compound, system, functional, remark, result
a-InGaZnO4 at a low density of 5.53 g/cm³, "In atom (bonded to 4 O; to 5 O without the defect; 2.89 Å from the defect) at interstitial H (charge -1; as a hydroxyl; nearest metals Zn at 2.4 Å, Zn at 2.4 Å, Ga at 2.5 Å, In at 2.9 Å and Ga at 2.9 Å)", LAK on r²SCAN geometries, "such values missed their lab check, which had only other elements; a learned potential made the glass; metals trap two of the electrons, and in HSE06 such forms are almost never as stable as charge +1; includes a lasting rearrangement of the glass", ¹¹⁵In NMR quadrupolar coupling parameter C_Q 285 MHz
a-In-Ga-O (cation ratio In:Ga = 3:1), "In atom (bonded to 6 O; 3.93 Å from the defect) at an O vacancy (charge +2; the missing O was bonded to 1 In and 2 Ga; nearest metals Ga at 2.1 Å, In at 2.3 Å, Ga at 2.8 Å, In at 3.4 Å and Ga at 3.4 Å)", HSE06 on r²SCAN geometries, "such values missed their lab check, which had only other elements; a learned potential made the glass; includes a lasting rearrangement of the glass", ¹¹⁵In NMR quadrupolar coupling parameter C_Q -280 MHz
amorphous In-Ga-Zn oxide (In:Ga:Zn = 10:1:1), "In atom (neighbours O at 2.10, 2.16, 2.17 and 2.36 Å; H at 1.85 Å; nearest metal Zn at 2.96 Å; 1.85 Å from the defect) at an O vacancy holding one H (charge -1; as H on metal; the missing O was bonded to 3 In and 1 Zn; nearest metals In at 1.7 Å, In at 2.0 Å, In at 2.3 Å, In at 3.5 Å and In at 3.9 Å)", HSE06 on r²SCAN geometries, "such values missed their lab check, which had only other elements; a learned potential made the glass; it may ionize in a larger cell; metals trap two of the electrons, and in HSE06 such forms are almost never as stable as charge +1", ¹¹⁵In NMR quadrupolar coupling parameter C_Q -139 MHz; asymmetry parameter η of the electric field gradient tensor 0.68
amorphous In-Ga-Zn-O (In:Ga:Zn = 4:2:3), "In atom (bonded to 5 O; to 6 O without the defect; 2.38 Å from the defect) at an O vacancy holding two H (charge +2; as one H on metal and a hydroxyl; the missing O was bonded to 2 In and 2 Ga; nearest metals Ga at 1.8 Å, Ga at 2.2 Å, In at 2.4 Å, In at 2.5 Å and Zn at 3.5 Å)", HSE06 on r²SCAN geometries, "such values missed their lab check, which had only other elements; a learned potential made the glass", ¹¹⁵In NMR quadrupolar coupling parameter C_Q 297 MHz
amorphous In-Ga-Zn-O (In:Ga:Zn = 3:1:2), "In atom (bonded to 6 O; 3.68 Å from the defect) at an O vacancy (charge +2; the missing O was bonded to 1 In, 2 Ga and 1 Zn; nearest metals Zn at 2.0 Å, In at 2.1 Å, Ga at 2.2 Å, Ga at 2.3 Å and In at 3.7 Å)", LAK on r²SCAN geometries, "such values missed their lab check, which had only other elements; a learned potential made the glass; includes a lasting rearrangement of the glass", ¹¹⁵In NMR quadrupolar coupling parameter C_Q 192 MHz
a-In2O3, "In atom (bonded to 6 O; 3.99 Å from the defect) at an O vacancy holding one H (charge +1; as H on metal; the missing O was bonded to 4 In; nearest metals In at 2.0 Å, In at 2.5 Å, In at 2.6 Å, In at 3.0 Å and In at 3.7 Å)", LAK on r²SCAN geometries, "such values missed their lab check, which had only other elements; a learned potential made the glass", ¹¹⁵In NMR quadrupolar coupling parameter C_Q -212 MHz
amorphous In-Ga-Zn-O (In:Ga:Zn = 2:1:1), "In atom (bonded to 5 O; 3.53 Å from the defect) at an O vacancy (charge +2; the missing O was bonded to 2 In and 1 Zn; nearest metals In at 2.2 Å, Zn at 2.4 Å, In at 2.4 Å, In at 3.1 Å and Zn at 3.2 Å)", r2SCAN, "such values missed their lab check, which had only other elements; a learned potential made the glass; the sign means little, as η is near 1", ¹¹⁵In NMR quadrupolar coupling parameter C_Q -309 MHz; asymmetry parameter η of the electric field gradient tensor 0.90
amorphous In-Ga-Zn-O (In:Ga:Zn = 5:1:3), "In atom (bonded to 5 O at 2.01 to 2.53 Å), sample 4, generated by quenching, no defect introduced", r2SCAN, "such values missed their lab check, which had only other elements; a learned potential made the glass", ¹¹⁵In NMR quadrupolar coupling parameter C_Q 187 MHz; asymmetry parameter η of the electric field gradient tensor 0.82